Computed values

CrB-type ZrAl, (001) top surface, current along [100], single crystal with fully diffuse surfaces; r2SCAN + a Boltzmann size-effect model (remark: not checked against measurements; its bulk resistivity comes from a calculation that missed its lab check); ρ(295 K) of a square wire, w = h = 5 nm 25.9 micro-ohm cm; ρ(295 K) of a square wire, w = h = 10 nm 21.4 micro-ohm cm; ρ(295 K) of a square wire, w = h = 20 nm 19.2 micro-ohm cm
ditantalum silicide (I4/mcm), (001) top surface, current in that plane and perpendicular to [100], single crystal with fully diffuse surfaces; r2SCAN + a Boltzmann size-effect model (remark: not checked against measurements; its bulk resistivity comes from a calculation that missed its lab check); ρ(295 K) of a square wire, w = h = 5 nm 77.5 micro-ohm cm; ρ(295 K) of a square wire, w = h = 10 nm 60.2 micro-ohm cm; ρ(295 K) of a square wire, w = h = 20 nm 51.3 micro-ohm cm
YAu2 intermetallic (I4/mmm), (110) top surface, current in that plane and perpendicular to [1-11], single crystal with fully diffuse surfaces; r2SCAN + a Boltzmann size-effect model (remark: not checked against measurements; its bulk resistivity comes from a calculation that missed its lab check); ρ(295 K) of a square wire, w = h = 5 nm 48.3 micro-ohm cm; ρ(295 K) of a square wire, w = h = 10 nm 29.4 micro-ohm cm; ρ(295 K) of a square wire, w = h = 20 nm 19.9 micro-ohm cm
fully lithiated graphite (LiC6), (10-11) top surface, current along [-12-10], single crystal with fully diffuse surfaces; r2SCAN + a Boltzmann size-effect model (remark: not checked against measurements; its bulk resistivity comes from a calculation that missed its lab check); ρ(295 K) of a square wire, w = h = 5 nm 16.5 micro-ohm cm; ρ(295 K) of a square wire, w = h = 10 nm 9.51 micro-ohm cm; ρ(295 K) of a square wire, w = h = 20 nm 5.93 micro-ohm cm
alpha-molybdenum disilicide, (101) top surface, current along [010], single crystal with fully diffuse surfaces; r2SCAN + a Boltzmann size-effect model (remark: not checked against measurements; its bulk resistivity comes from a calculation that missed its lab check); ρ(295 K) of a square wire, w = h = 5 nm 107 micro-ohm cm; ρ(295 K) of a square wire, w = h = 10 nm 65.7 micro-ohm cm; ρ(295 K) of a square wire, w = h = 20 nm 43.1 micro-ohm cm
Ti2Rh (I4/mmm), (100) top surface, current along [010], single crystal with fully diffuse surfaces; r2SCAN + a Boltzmann size-effect model (remark: not checked against measurements; its bulk resistivity comes from a calculation that missed its lab check); ρ(295 K) of a square wire, w = h = 5 nm 38.0 micro-ohm cm; ρ(295 K) of a square wire, w = h = 10 nm 22.8 micro-ohm cm; ρ(295 K) of a square wire, w = h = 20 nm 15.2 micro-ohm cm
SrCu2Ga intermetallic (R-3m), averaged over orientations, single crystal with fully diffuse surfaces; PBEsol + a Boltzmann size-effect model (remark: not checked against measurements; its bulk resistivity comes from a calculation that missed its lab check); ρ(295 K) of a square wire, w = h = 5 nm 64.9 micro-ohm cm; ρ(295 K) of a square wire, w = h = 10 nm 44.6 micro-ohm cm; ρ(295 K) of a square wire, w = h = 20 nm 34.3 micro-ohm cm; ρ(295 K) of a square wire, w = h = 50 nm 28.3 micro-ohm cm
alpha-Ti (P63/mmc), (11-20) top surface, current along [0001], single crystal with fully diffuse surfaces; PBEsol + a Boltzmann size-effect model (remark: not checked against measurements; the lattice has imaginary phonons at 295 K in one or more functionals); ρ(295 K) of a square wire, w = h = 5 nm 70.6 micro-ohm cm; ρ(295 K) of a square wire, w = h = 10 nm 58.5 micro-ohm cm; ρ(295 K) of a square wire, w = h = 20 nm 52.7 micro-ohm cm
β1-NiZn, (101) top surface, current along [010], single crystal with fully diffuse surfaces; r2SCAN + a Boltzmann size-effect model (remark: not checked against measurements; its bulk resistivity comes from a calculation that missed its lab check); ρ(295 K) of a square wire, w = h = 5 nm 43.1 micro-ohm cm; ρ(295 K) of a square wire, w = h = 10 nm 24.0 micro-ohm cm; ρ(295 K) of a square wire, w = h = 20 nm 14.2 micro-ohm cm
CuS2 (Pnnm), (001) top surface, current along [100], single crystal with fully diffuse surfaces; r2SCAN + a Boltzmann size-effect model (remark: not checked against measurements; its bulk resistivity comes from a calculation that missed its lab check); ρ(295 K) of a square wire, w = h = 5 nm 33.7 micro-ohm cm; ρ(295 K) of a square wire, w = h = 10 nm 25.1 micro-ohm cm; ρ(295 K) of a square wire, w = h = 20 nm 20.8 micro-ohm cm
cubic tin monophosphide, averaged over orientations, single crystal with fully diffuse surfaces; r2SCAN + SOC + a Boltzmann size-effect model (remark: not checked against measurements; its bulk resistivity comes from a calculation that missed its lab check); ρ(295 K) of a square wire, w = h = 5 nm 28.7 micro-ohm cm; ρ(295 K) of a square wire, w = h = 10 nm 18.7 micro-ohm cm; ρ(295 K) of a square wire, w = h = 20 nm 13.7 micro-ohm cm; ρ(295 K) of a square wire, w = h = 50 nm 10.9 micro-ohm cm
HfRuP (P-62m), (10-10) top surface, current along [0001], single crystal with fully diffuse surfaces; PBEsol + a Boltzmann size-effect model (remark: not checked against measurements; its bulk resistivity comes from a calculation that missed its lab check; the lattice has imaginary phonons at 295 K in one or more functionals; the mean free path is too short for Boltzmann transport to be reliable); ρ(295 K) of a square wire, w = h = 5 nm 83.9 micro-ohm cm; ρ(295 K) of a square wire, w = h = 10 nm 80.7 micro-ohm cm; ρ(295 K) of a square wire, w = h = 20 nm 79.1 micro-ohm cm
CaCu2Si2 (calcium copper silicide) (I4/mmm), (111) top surface, current in that plane and perpendicular to [1-10], single crystal with fully diffuse surfaces; r2SCAN + a Boltzmann size-effect model (remark: not checked against measurements; its bulk resistivity comes from a calculation that missed its lab check); ρ(295 K) of a square wire, w = h = 5 nm 25.3 micro-ohm cm; ρ(295 K) of a square wire, w = h = 10 nm 16.1 micro-ohm cm; ρ(295 K) of a square wire, w = h = 20 nm 11.5 micro-ohm cm
Ti2InC (titanium indium carbide) (P6_3/mmc), averaged over orientations, single crystal with fully diffuse surfaces; PBEsol + a Boltzmann size-effect model (remark: not checked against measurements; its bulk resistivity comes from a calculation that missed its lab check); ρ(295 K) of a square wire, w = h = 5 nm 96.3 micro-ohm cm; ρ(295 K) of a square wire, w = h = 10 nm 57.2 micro-ohm cm; ρ(295 K) of a square wire, w = h = 20 nm 37.5 micro-ohm cm; ρ(295 K) of a square wire, w = h = 50 nm 25.7 micro-ohm cm
Sc3MgRu2 intermetallic (P4/mmm), (101) top surface, current along [010], single crystal with fully diffuse surfaces; r2SCAN + a Boltzmann size-effect model (remark: not checked against measurements; its bulk resistivity comes from a calculation that missed its lab check); ρ(295 K) of a square wire, w = h = 5 nm 28.6 micro-ohm cm; ρ(295 K) of a square wire, w = h = 10 nm 20.8 micro-ohm cm; ρ(295 K) of a square wire, w = h = 20 nm 16.7 micro-ohm cm
NbRh intermetallic (Pmma), (100) top surface, current in that plane and perpendicular to [010], single crystal with fully diffuse surfaces; PBEsol + a Boltzmann size-effect model (remark: not checked against measurements; its bulk resistivity comes from a calculation that missed its lab check; the lattice has imaginary phonons at 295 K in one or more functionals); ρ(295 K) of a square wire, w = h = 5 nm 36.3 micro-ohm cm; ρ(295 K) of a square wire, w = h = 10 nm 30.6 micro-ohm cm; ρ(295 K) of a square wire, w = h = 20 nm 28.0 micro-ohm cm
B19 WIr, averaged over orientations, single crystal with fully diffuse surfaces; r2SCAN + a Boltzmann size-effect model (remark: not checked against measurements; its bulk resistivity comes from a calculation that missed its lab check); ρ(295 K) of a square wire, w = h = 5 nm 27.8 micro-ohm cm; ρ(295 K) of a square wire, w = h = 10 nm 19.7 micro-ohm cm; ρ(295 K) of a square wire, w = h = 20 nm 15.5 micro-ohm cm; ρ(295 K) of a square wire, w = h = 50 nm 13.1 micro-ohm cm
CuAuSn intermetallic (I4/mmm), (110) top surface, current along [1-10], single crystal with fully diffuse surfaces; r2SCAN + a Boltzmann size-effect model (remark: not checked against measurements; its bulk resistivity comes from a calculation that missed its lab check); ρ(295 K) of a square wire, w = h = 5 nm 22.8 micro-ohm cm; ρ(295 K) of a square wire, w = h = 10 nm 15.8 micro-ohm cm; ρ(295 K) of a square wire, w = h = 20 nm 12.4 micro-ohm cm
Ca2Pd3Ge (calcium palladium germanide) (R-3m), (10-10) top surface, current along [-12-10], single crystal with fully diffuse surfaces; r2SCAN + a Boltzmann size-effect model (remark: not checked against measurements; its bulk resistivity comes from a calculation that missed its lab check); ρ(295 K) of a square wire, w = h = 5 nm 67.1 micro-ohm cm; ρ(295 K) of a square wire, w = h = 10 nm 42.8 micro-ohm cm; ρ(295 K) of a square wire, w = h = 20 nm 30.0 micro-ohm cm
YPd (Cmcm), (111) top surface, current in that plane and perpendicular to [1-10], single crystal with fully diffuse surfaces; r2SCAN + a Boltzmann size-effect model (remark: not checked against measurements; its bulk resistivity comes from a calculation that missed its lab check); ρ(295 K) of a square wire, w = h = 5 nm 34.6 micro-ohm cm; ρ(295 K) of a square wire, w = h = 10 nm 23.8 micro-ohm cm; ρ(295 K) of a square wire, w = h = 20 nm 18.2 micro-ohm cm
Ti2PbC MAX phase, (0001) top surface, current in that plane and perpendicular to [11-20], single crystal with fully diffuse surfaces; r2SCAN + a Boltzmann size-effect model (remark: not checked against measurements; its bulk resistivity comes from a calculation that missed its lab check); ρ(295 K) of a square wire, w = h = 5 nm 28.1 micro-ohm cm; ρ(295 K) of a square wire, w = h = 10 nm 21.4 micro-ohm cm; ρ(295 K) of a square wire, w = h = 20 nm 17.9 micro-ohm cm
W2CoB2 (Immm), (101) top surface, current in that plane and perpendicular to [11-1], single crystal with fully diffuse surfaces; r2SCAN + a Boltzmann size-effect model (remark: not checked against measurements; its bulk resistivity comes from a calculation that missed its lab check); ρ(295 K) of a square wire, w = h = 5 nm 35.3 micro-ohm cm; ρ(295 K) of a square wire, w = h = 10 nm 25.2 micro-ohm cm; ρ(295 K) of a square wire, w = h = 20 nm 20.4 micro-ohm cm
hexagonal tungsten carbide (P-6m2), averaged over orientations, single crystal with fully diffuse surfaces; r2SCAN + SOC + a Boltzmann size-effect model (remark: not checked against measurements; its bulk resistivity comes from a calculation that missed its lab check); ρ(295 K) of a square wire, w = h = 5 nm 78.9 micro-ohm cm; ρ(295 K) of a square wire, w = h = 10 nm 47.4 micro-ohm cm; ρ(295 K) of a square wire, w = h = 20 nm 31.2 micro-ohm cm; ρ(295 K) of a square wire, w = h = 50 nm 21.3 micro-ohm cm
Al5W intermetallic (P6_322), (10-11) top surface, current in that plane and perpendicular to [-12-10], single crystal with fully diffuse surfaces; r2SCAN + a Boltzmann size-effect model (remark: not checked against measurements; its bulk resistivity comes from a calculation that missed its lab check); ρ(295 K) of a square wire, w = h = 5 nm 74.6 micro-ohm cm; ρ(295 K) of a square wire, w = h = 10 nm 43.4 micro-ohm cm; ρ(295 K) of a square wire, w = h = 20 nm 27.7 micro-ohm cm
half-Heusler MgAuSn (F-43m), averaged over orientations, single crystal with fully diffuse surfaces; r2SCAN + SOC + a Boltzmann size-effect model (remark: not checked against measurements; its bulk resistivity comes from a calculation that missed its lab check); ρ(295 K) of a square wire, w = h = 5 nm 33.2 micro-ohm cm; ρ(295 K) of a square wire, w = h = 10 nm 20.8 micro-ohm cm; ρ(295 K) of a square wire, w = h = 20 nm 14.5 micro-ohm cm; ρ(295 K) of a square wire, w = h = 50 nm 10.7 micro-ohm cm
Re3N (rhenium nitride) (P-6m2), averaged over orientations, single crystal with fully diffuse surfaces; PBEsol + a Boltzmann size-effect model (remark: not checked against measurements; its bulk resistivity comes from a calculation that missed its lab check); ρ(295 K) of a square wire, w = h = 5 nm 31.6 micro-ohm cm; ρ(295 K) of a square wire, w = h = 10 nm 22.3 micro-ohm cm; ρ(295 K) of a square wire, w = h = 20 nm 17.7 micro-ohm cm; ρ(295 K) of a square wire, w = h = 50 nm 15.1 micro-ohm cm
Cu3Au-type HfIr3, averaged over orientations, single crystal with fully diffuse surfaces; RPBE + a Boltzmann size-effect model (remark: not checked against measurements; its bulk resistivity comes from a calculation that missed its lab check); ρ(295 K) of a square wire, w = h = 5 nm 29.6 micro-ohm cm; ρ(295 K) of a square wire, w = h = 10 nm 21.1 micro-ohm cm; ρ(295 K) of a square wire, w = h = 20 nm 16.7 micro-ohm cm; ρ(295 K) of a square wire, w = h = 50 nm 14.1 micro-ohm cm
hexagonal rhenium diboride, averaged over orientations, single crystal with fully diffuse surfaces; PBEsol + a Boltzmann size-effect model (remark: not checked against measurements; its bulk resistivity comes from a calculation that missed its lab check); ρ(295 K) of a square wire, w = h = 5 nm 37.0 micro-ohm cm; ρ(295 K) of a square wire, w = h = 10 nm 22.8 micro-ohm cm; ρ(295 K) of a square wire, w = h = 20 nm 15.6 micro-ohm cm; ρ(295 K) of a square wire, w = h = 50 nm 11.4 micro-ohm cm
L12 Al3Sc (Pm-3m), (001) top surface, current in that plane and perpendicular to [100], single crystal with fully diffuse surfaces; r2SCAN + a Boltzmann size-effect model (remark: not checked against measurements; its bulk resistivity comes from a calculation that missed its lab check); ρ(295 K) of a square wire, w = h = 5 nm 38.4 micro-ohm cm; ρ(295 K) of a square wire, w = h = 10 nm 22.0 micro-ohm cm; ρ(295 K) of a square wire, w = h = 20 nm 13.8 micro-ohm cm
Al4Ca (I4/mmm), (101) top surface, current along [010], single crystal with fully diffuse surfaces; r2SCAN + a Boltzmann size-effect model (remark: not checked against measurements; its bulk resistivity comes from a calculation that missed its lab check); ρ(295 K) of a square wire, w = h = 5 nm 43.8 micro-ohm cm; ρ(295 K) of a square wire, w = h = 10 nm 30.7 micro-ohm cm; ρ(295 K) of a square wire, w = h = 20 nm 24.1 micro-ohm cm
C49 titanium disilicide, averaged over orientations, single crystal with fully diffuse surfaces; r2SCAN + a Boltzmann size-effect model (remark: not checked against measurements; its bulk resistivity comes from a calculation that missed its lab check); ρ(295 K) of a square wire, w = h = 5 nm 77.1 micro-ohm cm; ρ(295 K) of a square wire, w = h = 10 nm 49.1 micro-ohm cm; ρ(295 K) of a square wire, w = h = 20 nm 34.8 micro-ohm cm; ρ(295 K) of a square wire, w = h = 50 nm 26.3 micro-ohm cm
dizirconium silicide (I4/mcm), (111) top surface, current along [10-1], single crystal with fully diffuse surfaces; r2SCAN + a Boltzmann size-effect model (remark: not checked against measurements; its bulk resistivity comes from a calculation that missed its lab check); ρ(295 K) of a square wire, w = h = 5 nm 68.9 micro-ohm cm; ρ(295 K) of a square wire, w = h = 10 nm 46.7 micro-ohm cm; ρ(295 K) of a square wire, w = h = 20 nm 35.0 micro-ohm cm